First-principles data

willemite-II silicon nitride / LAK (remark: doubtful: it includes the strain energy of another functional's geometry) / relative energy vs. the Fd-3m polymorph -124.0 meV/atom
molybdenum dioxide (P-3m1) / SCAN (remark: doubtful: it includes the strain energy of another functional's geometry) / relative energy vs. the Fd-3m polymorph -21.15 meV/atom
SnS2 (I-42d) / PBE+D3 / relative energy vs. the Fd-3m polymorph 76.46 meV/atom
Ag2Mg (Immm) / r²SCAN (remark: doubtful: it includes the strain energy of another functional's geometry) / relative energy vs. the Fd-3m polymorph -96.37 meV/atom
InLi (R-3m) / PBE+D3(BJ) (remark: doubtful: it includes the strain energy of another functional's geometry) / relative energy vs. the Fd-3m polymorph 112.6 meV/atom
germanium dioxide (P41212) / r²SCAN / relative energy vs. the Fd-3m polymorph -136.8 meV/atom
manganese dioxide (Fm-3m) / LDA (remark: doubtful) / relative energy vs. the Fd-3m polymorph 247.7 meV/atom
inverse spinel MgGa2O4 (Imma) / PBE / relative energy vs. the Fd-3m polymorph -8.03 meV/atom